Formula & Symmetry & Case & Method & Magnetic moment [μB/atom] \\
\hline
Mn2Pd3 & I4/mmm & spins parallel & DFT (r2SCAN) & 1.87 \\
hexagonal Fe6AlGaSi4 & No. 191 & - & DFT (r2SCAN) & 0.81 \\